First-principles data

Task: estimate the CCSD(T) embedded in RPA+ result for migration of the Au interstitial in aluminium nitride (wurtzite, singly negative) (remark: this method missed its lab check).
Answer: diffusion barrier in the (0 0 1) plane 0.54 eV

Task: estimate the r²SCAN result for Cd migration by the vacancy mechanism in ZnO (P63mc) (wurtzite, on Zn's site, paired with a vacancy of Zn, charge -2).
Answer: barrier to long-range migration in three dimensions 1.06 eV and highest transition state energy for dopant hopping 0.42 eV

Task: estimate the CCSD(T) embedded in RPA+ result for migration of the As interstitial in yttrium(III) oxide (bixbyite, singly negative) (remark: this method missed its lab check).
Answer: E_mig for diffusion in three dimensions 1.21 eV

Task: estimate the HSE result for migration of the K interstitial in magnesia (Fm-3m, No. 225) (rock-salt, singly positive) (remark: The lowest form's or the saddle's largest moves, in the smaller cell and then in HSE06, add up to over 0.8 Å, so HSE06's value is less sure).
Answer: barrier to long-range migration in three dimensions 1.23 eV